With hybrid DFT (HSE06), we obtain for Cs4GeI3Br3 (R3c) a computed Eg (direct) of 4.26 eV and a computed Eg^SOC of 4.10 eV.
Calculations on cubic NaScRuH₆ (F-43m) with DFT (r2SCAN) yield an atomic volume of 8.5 Å^3/atom.
Calculations on cubic Ba₂PtH₆ (Fm-3m) with DFT (r2SCAN) yield an Allen-Dynes logarithmic average frequency ωln calculated with the r2SCAN functional of 16.3 meV, a defect-free London length λL with the r2SCAN functional of 142 nm, a clean-limit coherence length (r2SCAN) of 1351 nm and an electron–phonon coupling constant times mean square phonon energy in r2SCAN of 3062 meV².
With G0W0@r2SCAN, we obtain for orthorhombic Si₃P₂ (Imma) (start: r²SCAN) a smallest direct energy gap from single-shot GW with r²SCAN orbitals and eigenvalues of 1.69 eV and a G₀W₀/r²SCAN gap difference Eg(direct) − Eg(fundamental) of 0.00 eV.